Calculated properties

## BaCaCu4O6 (P21/m), on the lattice of CaPbCu4O6
r²SCAN results
nearest-neighbor distance averaged over all atoms: 1.938 Å
⟨dNN⟩ (Ba site, 6-fold coordination): 2.623 Å

## face-centered cubic Pd, (111) plane strained biaxially by +1.5%, remaining dimensions unchanged
r²SCAN results
nearest-neighbor distance averaged over all atoms: 2.781 Å
smallest first-neighbour distance of palladium: 2.781 Å
distance from Pd to its farthest first-shell neighbor: 2.809 Å

## In1 Rh1 (C2/m)
r²SCAN results
nearest-neighbor distance averaged over all atoms: 2.722 Å
a-axis length: 9.902 Å
b-axis lattice constant: 3.098 Å
cell length c: 4.573 Å
angle between the a and c axes of the conventional cell: 103.8 degrees
⟨dNN⟩ (In site, 13-fold coordination): 2.954 Å

## Cu1 F6 Rb1 (R-3), cell parameters taken from RbAuF6
HSE06 results
nearest-neighbor distance averaged over all atoms: 1.933 Å
⟨dNN⟩ (Cu site, 6-fold coordination): 1.765 Å

## C6 Hf1 Mo2 Ta4 Zr1 (Pm), (010) plane strained biaxially by +1.5%, remaining dimensions unchanged
r²SCAN results
nearest-neighbor distance averaged over all atoms: 2.211 Å
smallest first-neighbour distance of tantalum: 2.174 Å
distance from Ta to its farthest first-shell neighbor: 2.232 Å

## Pt3 Te4 (R-3m), cell parameters taken from Pb3Te4
rev-vdW-DF2 results
nearest-neighbor distance averaged over all atoms: 2.845 Å
⟨dNN⟩ (Pt site, 6-fold coordination): 2.878 Å

## BiZnPTe (R-3m), on the lattice of YZnPTe
r2SCAN+D3(BJ) results
nearest-neighbor distance averaged over all atoms: 2.727 Å
⟨dNN⟩ (Bi site, 6-fold coordination): 3.022 Å

## Co6 Ir1 Ni5 (Cmmm), [001] axis strained by +4.5%, remaining dimensions unchanged
r²SCAN results
nearest-neighbor distance averaged over all atoms: 2.457 Å
smallest first-neighbour distance of iridium: 2.509 Å
distance from Ir to its farthest first-shell neighbor: 2.624 Å